First-principles data

a (101)-oriented BaScAu surface (P4/nmm) (d$_{slab}$ = 12.1 Å) was studied in BEEF-vdW, where its work function φ equals 3.20 eV.

Within DFT (PBEsol), a (111)-oriented Pd$_6$Ag$_2$B surface (Fm-3m) (d$_{slab}$ = 9.3 Å) is found to have a work function φ of 4.99 eV.

The (001) surface of Pt6Cu5Sb (Immm) (5.9 Å film) was studied in r2SCAN+SOC, where its work function φ equals 5.12 eV.

Within optB88-vdW, a (110)-oriented full-Heusler TiRu$_2$Si surface (d$_{slab}$ = 18.9 Å) is found to have a work function φ of 4.60 eV.

Within HSE06 hybrid DFT, a (11-20)-oriented Ni$_2$AgCuAl$_6$ surface (P3m1) (d$_{slab}$ = 4.1 Å) is found to have a work function φ of 4.56 eV.

a (100)-oriented TbTiSi surface (P4/nmm) (d$_{slab}$ = 6.0 Å) was studied in DFT (PBEsol), where its work function φ equals 3.55 eV.

Within r2SCAN meta-GGA, a (10-10)-oriented Ti$_4$Ru surface (R-3m) (d$_{slab}$ = 8.9 Å) is found to have a work function φ of 3.44 eV.

a (11-20)-oriented CoCu$_3$In$_6$ surface (P3m1) (d$_{slab}$ = 8.9 Å) was studied in BEEF-vdW, where its work function φ equals 4.42 eV.